When Ni₄PtPd₂Mn in P4/mmm is calculated with SevenNet-l3i5 (machine-learned potential), the volume is 12.9 Å³ per atom.